Computed values

1. Hg2MgS3 (Cmc21, #36): HSE06 volume 24.8 A^3/atom
2. ordered Mg0.25Zn0.5Cd0.25Te (Pm, #6): r2SCAN (remark: without LO-TO splitting) highest-frequency Γ mode without LO–TO splitting 260 cm⁻¹
3. Al2AsGa2N3 (Pm, #6): PBEsol mean density of states in a window of roughly ±0.4 eV centred on EF 0.038 states/eV per atom
4. BaMg2SbBi (P3m1): LDA lowest optical-branch frequency at the BZ center (negative for an imaginary mode) 60.88 cm⁻¹